formula  space group  theory  density [g/cm³]  energy above competing phases [meV/atom]  cohesive energy [eV/atom]
orthorhombic Li₂BiSbSe₄  Imma  r2SCAN+rVV10  5.85  7  3.18